In3Ga2AlAs6 in P-4m2, +3.6% strain along [100], no Poisson relaxation
functional: GGA-PBEsol
energy relative to the unstrained cell: 10.29 meV/atom
uniaxial stress, positive in tension: 3.598 GPa

MgZnO2 in P-6m2, -0.75% isotropic strain within the (10-10) plane
functional: SevenNet-l3i5+D3(BJ) (machine-learned potential)
energy relative to the unstrained cell: 0.603 meV/atom
mean in-plane stress, positive in tension: -1.142 GPa

rutile GeO2 in P42/mnm, +0.8% uniaxial strain along [100]
functional: GGA-PBEsol
energy relative to the unstrained cell: 0.298 meV/atom
uniaxial stress, positive in tension: 1.451 GPa

La3Sc3Tl2C2 in P-4m2, +1.5% isotropic strain within the (001) plane
functional: GGA-PBEsol
energy relative to the unstrained cell: 4.169 meV/atom
mean in-plane stress, positive in tension: 1.988 GPa

Fe3Co5 in Pmm2, +1.5% uniaxial strain along [001], other dimensions held
functional: MACE-MPA-0 (machine-learned potential)
energy relative to the unstrained cell: 2.686 meV/atom
uniaxial stress, positive in tension: 4.919 GPa

In2GaAlO6 in Cm, +0.8% axial strain in the [010] direction
functional: PET-OMAD-S+D3(BJ) (machine-learned potential)
energy relative to the unstrained cell: 0.431 meV/atom
uniaxial stress, positive in tension: 1.512 GPa

21R-SiC, sheared by +2.25% between the [0001] and [1-100] axes
functional: PET-OMAD-S (machine-learned potential)
energy relative to the unstrained cell: 2.534 meV/atom
shear stress: 3.456 GPa

Nb3TaO8 in C222, sheared by +1.5% between the [100] and [001] axes
functional: PET-MAD-S 1.6 (machine-learned potential)
energy relative to the unstrained cell: 1.819 meV/atom
shear stress: 3.144 GPa

InAlSb2 in P-4m2, under biaxial strain of +1.5% in the (001) plane, other dimensions fixed
functional: GGA-PBEsol
energy relative to the unstrained cell: 4.595 meV/atom
mean in-plane stress, positive in tension: 1.504 GPa

Sn3SeTe2 in P-3m1, +2.4% isotropic strain within the (0001) plane
functional: GGA-PBEsol
energy relative to the unstrained cell: 6.982 meV/atom
mean in-plane stress, positive in tension: 1.558 GPa

Cd6S3Se2Te in Cm, -0.5% axial strain in the [100] direction
functional: Stillinger-Weber (force field)
energy relative to the unstrained cell: 0.168 meV/atom
uniaxial stress, positive in tension: -0.415 GPa

LaYAl2O6 in I-42m, under biaxial strain of -3% in the (001) plane, other dimensions fixed
functional: PET-OMat-S (machine-learned potential)
energy relative to the unstrained cell: 27.97 meV/atom
mean in-plane stress, positive in tension: -15.10 GPa

In3GaAs2Sb2 in Cm, -1.2% isotropic strain within the (010) plane
functional: GGA-PBEsol
energy relative to the unstrained cell: 2.874 meV/atom
mean in-plane stress, positive in tension: -1.145 GPa

rock-salt InN in Fm-3m, sheared by +0.75% between the [110] and [001] axes
functional: GFN1-xTB (tight binding)
energy relative to the unstrained cell: 0.124 meV/atom
shear stress: 0.378 GPa

PdAuSn8 in C222, +0.8% axial strain in the [010] direction
functional: PET-MAD-S 1.6 (machine-learned potential)
energy relative to the unstrained cell: 0.220 meV/atom
uniaxial stress, positive in tension: 0.361 GPa

cubic Ag2O in Pn-3m, under biaxial strain of +1.6% in the (110) plane, other dimensions fixed
functional: MACE-MPA-0+D3(BJ) (machine-learned potential)
energy relative to the unstrained cell: 3.815 meV/atom
mean in-plane stress, positive in tension: 2.046 GPa